DFT results

## diamond cubic Si, S at a substitutional site paired with In at a substitutional site, charge 0, spin 1/2, about C3v symmetry, nucleus: Si with 4 Si at 2.36 to 2.37 Å, 5.87 Å from the atom with the most spin, mean of 6 alike
hybrid DFT (HSE06) results
remark: probably depends on the cell's size; the isotropic part lacks core polarization
²⁹Si isotropic hyperfine coupling constant: -19.5 MHz
²⁹Si anisotropic HFCC A_aniso (A∥ = A_iso + 2A_aniso): -0.57 MHz

## 3C-SiC (space group F-43m), Rh replacing Si, 3C polytype, charge 0, spin 1/2, about C3v symmetry, nucleus: Si with 4 C at 1.86 to 1.89 Å, 3.1 Å from the atom with the most spin, mean of 3 alike
hybrid DFT (HSE06) results
remark: the isotropic part lacks core polarization
²⁹Si isotropic hyperfine coupling constant: 13.5 MHz
²⁹Si anisotropic HFCC A_aniso (A∥ = A_iso + 2A_aniso): -0.38 MHz